Calculations on S_O in hexagonal La2O3 (on the 1a site with 6 La + 6 O neighbours at a mean 2.94 Å) with HSE06 (remark: this charge state isn't settled) yield a closest sulfur–lanthanum distance, charge state 0 of 2.86 Å, a magnitude of the S displacement from its lattice site for defect charge 0 of 0.00 Å, a closest sulfur–lanthanum distance, charge state -2 of 2.84 Å and a magnitude of the S displacement from its lattice site for defect charge -2 of 0.00 Å.